First-principles data

Compound; Case; Theory; Remark; Thermochemical threshold at 0 K [eV]
reaction GeH3(g) + e⁻ → GeH2⁺(g, loosely bound complex) + H(g) + 2e⁻; -; CCSD(T)//ωB97X-D3(BJ); not checked against measurements; 11.33
gas-phase ion-pair formation e⁻ + Mg(NMe2) → Mg⁺ + NMe2⁻ + e⁻; -; r2SCAN-D4//ωB97X-D3(BJ); not checked against measurements; 8.31
gas-phase dissociative ionization e⁻ + As(tBu) → As + tBu⁺ + 2 e⁻; -; ωB97M-V//ωB97X-D3(BJ); not checked against measurements; 8.68
appearance of F⁺ from gaseous CF3SF5 under electron impact (co-products: SF5CF2 + 2 e⁻); parent molecule: trifluoromethylsulfur pentafluoride; B2GP-PLYP-D3(BJ)//ωB97X-D3(BJ); not checked against measurements; 22.49
gas-phase electron-impact dissociative ionization e + IrO2Br2 → IrO2Br⁺ + Br + 2e; -; PBE0-D3(BJ)//ωB97X-D3(BJ); not checked against measurements; 11.17
the gas-phase dissociative electron attachment e⁻ + SiMe(OH) → Si(OH) + CH3⁻; -; B2GP-PLYP-D3(BJ)//ωB97X-D3(BJ); not checked against measurements; 3.12
gas-phase dissociative ionization e⁻ + ZnMe(NHMe) → ZnMe⁺ + NHMe + 2 e⁻; -; B2GP-PLYP-D3(BJ)//ωB97X-D3(BJ); not checked against measurements; 10.48
gas-phase dissociative ionization e⁻ + SiMe3(StBu) → SiMe2(StBu) + CH3⁺ + 2 e⁻; -; r2SCAN-D4//ωB97X-D3(BJ); not checked against measurements; 13.62